Computed values

[DFT-r2SCAN] Bi₂Ge₂O₇ [C2/m]: electron density-of-states effective mass = 0.55 m₀, hole DOS mass = 2.34 m₀, closest approach in energy of the next band to the lowest conduction band in the vicinity of the CBM = 1.80 eV, smallest principal value of the conduction-band effective mass tensor = 0.40 m₀, m*e along the heaviest axis = 0.88 m₀, energy separation between the CBM and the opposite-spin conduction band edge = 0.00 eV
[r2SCAN+rVV10] SrScPt [P4/nmm]: compression modulus = 47 GPa
[DFT-r2SCAN] Ta₂Cu [I4/mcm], (332) face: surface energy σ = 2.6 J/m²
[r2SCAN+rVV10] BaWO₃ [Pm-3m], (211) face: surface energy σ = 1.6 J/m²
[HSE06+D3] HoBiTe₃ [R3m]: density ρ = 7.91 g cm⁻³, signed distance to the hull of all other phases (positive above) = 21 meV/atom
[DFT-r2SCAN] Fe₃Co₄Ga [P4/mmm]: atomic volume = 11 Å³/atom
[RPBE] CsCl-type TiCo, (110) face: ΔE_ads of undissociated H₂O at the RPBE level = -0.59 eV
[DFT-r2SCAN] ScZr₃Co₂ [Cmme]: theoretical energy band gap = 0.0 eV
[DFT-r2SCAN] LiBi9Si6O26 [P3], (10-11) surface (remark: perhaps lowered by a distortion): surface energy σ = 0.9 J/m²
[DFT-r2SCAN] Ba3Ta2O8 [R-3m]: magnetic moment = 0.0 μ_B/atom
[DFT-r2SCAN] MoGeSi [P4/nmm]: compression modulus = 185 GPa
[DFT-r2SCAN] TaRuSi [P-62m], spin polarisation off: atomic volume = 15 Å³/atom